According to HSE06 (partly with r²SCAN force constants) + T-matrix and Boltzmann transport, a Li_C center in zinc-blende silicon carbide (q = +3, Li relaxed off-site to a vacancy–interstitial-like geometry, no electron–phonon scattering, defect density 1e20 cm⁻³) (remark: the same calculation in r2SCAN missed its lab check on dopants that give free carriers; the defect's scattering is probably a little low; may not be converged in the phonon mesh; from a small supercell, whose images affect the defect strongly) has a κ_ph at 300 K for a 20 nm phonon-boundary scattering length of 28.3 W/m-K, a κ_ph at 300 K for a 100 nm phonon-boundary scattering length of 57.3 W/m-K and a κ_ph at 300 K for a 1000 nm phonon-boundary scattering length of 93.6 W/m-K.